First-principles data

Ru3Si (No. 123) by LDA -> formation energy per atom -0.26 eV/atom
Mg4Hg2Se4TeS (No. 8) by GGA-PBEsol -> formation energy per atom -0.84 eV/atom
In4Ge2TeS (No. 82) by SOGGA -> formation energy per atom -0.10 eV/atom
V2Te (No. 129) by LDA (remark: doubtful: it includes the strain energy of another functional's geometry) -> formation energy per atom -0.17 eV/atom
BaAgAu2Zn (No. 119) by HSE -> formation energy per atom -0.41 eV/atom
Sn3SiGe4 (Amm2) by vdW-DF-cx -> formation energy per atom 0.08 eV/atom
Ir5ZnAl4 (No. 123) by PET-MAD-S 1.6 (machine-learned potential) -> formation energy per atom -0.90 eV/atom
Cd2Mg2STe3 (No. 38) by GGA-PBEsol -> formation energy per atom -0.67 eV/atom
In4AlN4Sb (No. 160) by optB88-vdW -> formation energy per atom -0.05 eV/atom
TaNbCSe2 (No. 12) by MACE-MPA-0 (machine-learned potential) (remark: doubtful: it includes the strain energy of another functional's geometry) -> formation energy per atom -0.78 eV/atom
Ge8SnSi (No. 8) by PET-OMAD-S (machine-learned potential) -> formation energy per atom 0.02 eV/atom
V3In (No. 65) by r²SCAN -> formation energy per atom 0.14 eV/atom
Ca2LaTaO6 (No. 12) by MACE-MPA-0 (machine-learned potential) -> formation energy per atom -3.26 eV/atom
CsAuS2 (No. 127) by GGA-PBEsol -> formation energy per atom -0.62 eV/atom
Ti3Pb (No. 194) by r²SCAN -> formation energy per atom -0.12 eV/atom
Zr3NiAuCuAl3 (No. 174) by SCAN (remark: doubtful: it includes the strain energy of another functional's geometry) -> formation energy per atom -0.77 eV/atom
CaGeI4 (C2/m) by r²SCAN+rVV10 -> formation energy per atom -1.34 eV/atom
AgPtCuAl (No. 47) by HSE -> formation energy per atom -0.43 eV/atom
CsCd4As3 (No. 123) by r²SCAN -> formation energy per atom -0.36 eV/atom
ZnCdN12 (No. 1) by GGA-PBEsol -> formation energy per atom 0.37 eV/atom
BaIn4GeSi2 (No. 123) by PET-OMat-S (machine-learned potential) (remark: doubtful: it relaxed to a cell whose proportions differ from the given one's by over 8%) -> formation energy per atom -0.06 eV/atom
Mg2Cd4SeTe5 (P3m1) by PET-OMat-S (machine-learned potential) -> formation energy per atom -0.63 eV/atom
GaAlNAs (No. 17) by GGA-PBEsol -> formation energy per atom -0.36 eV/atom
Mg4ScAg (P4/mmm) by HSE (remark: doubtful: it includes the strain energy of another functional's geometry) -> formation energy per atom -0.09 eV/atom
1T-SnSe2 (P-3m1) by r²SCAN (remark: doubtful: it includes the strain energy of another functional's geometry) -> formation energy per atom -0.42 eV/atom; vs experimental value: formation enthalpy -124.7 kJ/mol, or -0.4308 eV/atom (298 K)
WMn2Pt (No. 123) by GGA-PBEsol -> formation energy per atom -0.14 eV/atom
Ta2V3Fe (R-3m) by PET-OMat-S (machine-learned potential) -> formation energy per atom -0.21 eV/atom
TaPO5 (No. 129) by WC (remark: doubtful: it includes the strain energy of another functional's geometry) -> formation energy per atom -2.57 eV/atom
Mg2MoWSe8 (No. 5) by SCAN+rVV10 -> formation energy per atom -0.50 eV/atom
SnSiGe5C (No. 8) by r²SCAN+SOC -> formation energy per atom 0.31 eV/atom
CaGa2As2O7 (No. 155) by r²SCAN+rVV10 -> formation energy per atom -2.02 eV/atom
TbMn2B2 (No. 139) by GGA-PBEsol (remark: not the ground state) -> formation energy per atom -0.40 eV/atom